Task: estimate the harmonic transition-state theory on RPBE//rev-vdW-DF2 result for the reaction Al(CH3CH(CH2)CH3)F2* → Al(CH3CH(CH2)CH3)F* + F* on Al/Ni-terminated NiAl(110) (remark: no saddle was found on the path).
Answer: log10 of the rate constant of the forward reaction in s⁻¹ at 200 °C 7.5, log10 of the rate constant of the forward reaction in s⁻¹ at 300 °C 8.7, log10 of the rate constant of the forward reaction in s⁻¹ at 400 °C 9.6, log10(k_rev/s⁻¹) at 300 °C, per site at unit coverages 13.1 and log10 γ at 300 °C, γ = reaction probability per gas-surface collision -2.2

Task: estimate the harmonic transition-state theory on optB88-vdW//rev-vdW-DF2 result for the reaction SiN(CH3)2* + H* → HN(CH3)2* + Si* on Si-terminated hexagonal MoSi2(10-11) (remark: the same calculation in rev-vdW-DF2 missed its lab check on barriers; the saddle is only one stage's, and another may be higher; DFT didn't follow the whole path).
Answer: 200 °C forward rate constant per site at unit coverages, log10(k/s⁻¹) -1.8, 300 °C forward rate constant per site at unit coverages, log10(k/s⁻¹) 0.8, 400 °C forward rate constant per site at unit coverages, log10(k/s⁻¹) 2.7 and log10(k_rev/s⁻¹) at 300 °C, per site at unit coverages 5.2

Q: What does harmonic transition-state theory on r2SCAN+rVV10//rev-vdW-DF2 give for the surface reaction HCl* + O* → OH* + Cl* on the Co(0001) surface (remark: the same calculation in rev-vdW-DF2 missed its lab check on barriers; the path may rise further; only an estimate, as no saddle converged)?
A: The 200 °C forward rate constant per site at unit coverages, log10(k/s⁻¹) is 11.1, the 300 °C forward rate constant per site at unit coverages, log10(k/s⁻¹) is 11.2, the 400 °C forward rate constant per site at unit coverages, log10(k/s⁻¹) is 11.3 and the log10(k_rev/s⁻¹) at 300 °C, per site at unit coverages is -3.7.

Q: What does harmonic transition-state theory on RPBE//rev-vdW-DF2 give for the reaction Al(acac)(CH3)* → Al(acac)* + CH3* on Ni(111) (acac: acetylacetonate) (remark: the barrier may be too low, as DFT didn't follow the whole path)?
A: The log10 of the rate constant of the forward reaction in s⁻¹ at 200 °C is 2.4, the log10 of the rate constant of the forward reaction in s⁻¹ at 300 °C is 4.1, the log10 of the rate constant of the forward reaction in s⁻¹ at 400 °C is 5.3 and the log10(k_rev/s⁻¹) at 300 °C, per site at unit coverages is -2.6.

Q: What does harmonic transition-state theory on RPBE//rev-vdW-DF2 give for the reaction cyclo[CCHCH(O)CHCHCH]* → cyclo[CCH(O)CHCCHCH]* + H* on W(110)?
A: The log10 of the rate constant of the forward reaction in s⁻¹ at 200 °C is 2.2, the log10 of the rate constant of the forward reaction in s⁻¹ at 300 °C is 4.1, the log10 of the rate constant of the forward reaction in s⁻¹ at 400 °C is 5.5 and the log10(k_rev/s⁻¹) at 300 °C, per site at unit coverages is 4.8.

Task: estimate the harmonic transition-state theory on r2SCAN+rVV10//rev-vdW-DF2 result for CNH2* dissociation into NH2* and C* on Mo(321) (remark: the same calculation in rev-vdW-DF2 missed its lab check on barriers).
Answer: log10 of the rate constant of the forward reaction in s⁻¹ at 200 °C 4.5, log10 of the rate constant of the forward reaction in s⁻¹ at 300 °C 6.1, log10 of the rate constant of the forward reaction in s⁻¹ at 400 °C 7.2 and log10(k_rev/s⁻¹) at 300 °C, per site at unit coverages -5.4

Q: What does harmonic transition-state theory on rev-vdW-DF2 give for the loss of one H atom from adsorbed CH3CH(CH3)CH2C(CH3)CH3 to the Ru(10-11) surface, leaving CH3CH(CH3)CHC(CH3)CH3* and H* (remark: this method missed its lab check on barriers)?
A: The log10 of the rate constant of the forward reaction in s⁻¹ at 200 °C is 13.0, the log10 of the rate constant of the forward reaction in s⁻¹ at 300 °C is 13.1, the log10 of the rate constant of the forward reaction in s⁻¹ at 400 °C is 13.1 and the log10(k_rev/s⁻¹) at 300 °C, per site at unit coverages is 6.5.

Task: estimate the harmonic transition-state theory on r2SCAN+rVV10//rev-vdW-DF2 result for the surface reaction Al(N(CH3)2)2Cl(ads) → Al(N(CH3)2)2(ads) + Cl(ads) on RuAl(100) with Al termination (remark: the same calculation in rev-vdW-DF2 missed its lab check on barriers).
Answer: log10 of the rate constant of the forward reaction in s⁻¹ at 200 °C 4.6, log10 of the rate constant of the forward reaction in s⁻¹ at 300 °C 6.1, log10 of the rate constant of the forward reaction in s⁻¹ at 400 °C 7.2, log10(k_rev/s⁻¹) at 300 °C, per site at unit coverages 11.5 and log10 γ at 300 °C, γ = reaction probability per gas-surface collision 0.0

Q: What does harmonic transition-state theory on RPBE//rev-vdW-DF2 give for the dissociation of adsorbed AlFI2 into adsorbed AlI2 and F on the Al/Rh-terminated RhAl(110) surface (remark: a bond is so stretched that an adsorbate may be little more than its pieces; only an estimate, as no saddle converged)?
A: The log10 of the rate constant of the forward reaction in s⁻¹ at 200 °C is 1.3, the log10 of the rate constant of the forward reaction in s⁻¹ at 300 °C is 3.2 and the log10 of the rate constant of the forward reaction in s⁻¹ at 400 °C is 4.6.

Task: estimate the harmonic transition-state theory on RPBE//rev-vdW-DF2 result for the reaction Ti(N(CH3)2)Cl* → Ti(N(CH3)2)* + Cl* on Si-terminated C49-TiSi2(021) (axes a < c < b).
Answer: log10 of the rate constant of the forward reaction in s⁻¹ at 200 °C 10.0, log10 of the rate constant of the forward reaction in s⁻¹ at 300 °C 10.6, log10 of the rate constant of the forward reaction in s⁻¹ at 400 °C 11.1 and log10(k_rev/s⁻¹) at 300 °C, per site at unit coverages 9.1

Q: What does harmonic transition-state theory on r2SCAN+rVV10//rev-vdW-DF2 give for the reaction Ir(cyclo[CCH2CH2CHCHCH2CH2CH])(MeCp)* → Ir(MeCp)* + cyclo[CCH2CH2CHCHCH2CH2CH]* on Ir(111) precovered with 5.0 O per nm² (1.61 nm² cell) (remark: the same calculation in rev-vdW-DF2 missed its lab check on clean surfaces' barriers; only an estimate, as no saddle converged)?
A: The log10 of the rate constant of the forward reaction in s⁻¹ at 200 °C is -8.9, the log10 of the rate constant of the forward reaction in s⁻¹ at 300 °C is -5.0, the log10 of the rate constant of the forward reaction in s⁻¹ at 400 °C is -2.3 and the log10(k_rev/s⁻¹) at 300 °C, per site at unit coverages is -9.3.

Q: What does harmonic transition-state theory on rev-vdW-DF2 give for HCl* + O* → OH* + Cl* on the Si-terminated IrSi(011) surface (b < a < c) (remark: this method missed its lab check on barriers)?
A: The 200 °C forward rate constant per site at unit coverages, log10(k/s⁻¹) is 11.4, the 300 °C forward rate constant per site at unit coverages, log10(k/s⁻¹) is 11.7, the 400 °C forward rate constant per site at unit coverages, log10(k/s⁻¹) is 11.9 and the log10(k_rev/s⁻¹) at 300 °C, per site at unit coverages is -8.3.

Q: What does harmonic transition-state theory on RPBE//rev-vdW-DF2 give for the reaction CH2NH2* → CH2NH* + H* on Al/Sc-terminated Al3Sc(111)?
A: The log10 of the rate constant of the forward reaction in s⁻¹ at 200 °C is 1.2, the log10 of the rate constant of the forward reaction in s⁻¹ at 300 °C is 3.2, the log10 of the rate constant of the forward reaction in s⁻¹ at 400 °C is 4.6 and the log10(k_rev/s⁻¹) at 300 °C, per site at unit coverages is -0.8.

Q: What does harmonic transition-state theory on r2SCAN+rVV10//rev-vdW-DF2 give for the reaction RhCp(CO)2* → Rh(cyclo[CCHCHCHCH])(CO)2* + H* on Rh(111) precovered with 3.8 NH per nm² (1.57 nm² cell) (remark: the same calculation in rev-vdW-DF2 missed its lab check on clean surfaces' barriers; the slab's lower magnetic state isn't used; may be too fast, as any rise to the separated fragments isn't counted)?
A: The log10 of the rate constant of the forward reaction in s⁻¹ at 200 °C is 7.3, the log10 of the rate constant of the forward reaction in s⁻¹ at 300 °C is 8.3, the log10 of the rate constant of the forward reaction in s⁻¹ at 400 °C is 9.0 and the log10 of the unblocked reaction probability per gas-surface encounter at 300 °C (no blocking by the layer) is 0.0.

Task: estimate the harmonic transition-state theory on optB88-vdW//rev-vdW-DF2 result for the reaction SiH3N(CH3)2* → SiH2N(CH3)2* + H* on Si-terminated PtSi(011) (axes b < a < c) (remark: the same calculation in rev-vdW-DF2 missed its lab check on barriers; DFT didn't follow the whole path).
Answer: log10 of the rate constant of the forward reaction in s⁻¹ at 200 °C 7.8, log10 of the rate constant of the forward reaction in s⁻¹ at 300 °C 8.6, log10 of the rate constant of the forward reaction in s⁻¹ at 400 °C 9.1, log10(k_rev/s⁻¹) at 300 °C, per site at unit coverages 0.3 and log10 γ at 300 °C, γ = reaction probability per gas-surface collision 0.0

Q: What does harmonic transition-state theory on rev-vdW-DF2 give for the reaction ring-C6* → chain-C6* on Si-terminated tetragonal WSi2(112) (chain-C6: a chain of bare carbon atoms, ring-C6: a ring of bare carbon atoms) (remark: this method missed its lab check on barriers; the surface itself rearranges; a pose that displaces a surface atom is lower)?
A: The log10 of the rate constant of the forward reaction in s⁻¹ at 200 °C is 1.8, the log10 of the rate constant of the forward reaction in s⁻¹ at 300 °C is 3.9 and the log10 of the rate constant of the forward reaction in s⁻¹ at 400 °C is 5.4.